Calculations on a slab model of the orthorhombic Pca21 Hf0.5Zr0.5O2 (111) surface (free-standing, 4 cation layers) (polar axis c, Hf and Zr in alternate planes, with 4 H2O taken up on each face and 1 × (H⁺ taken off on the positive face and H⁺ added on the negative face) per 45 Å² cell) with r2SCAN+rVV10 (remark: not checked against measurements) yield an in-plane surface stress normal to the 7.14 Å lattice vector (positive = tensile) of 0.73 N/m.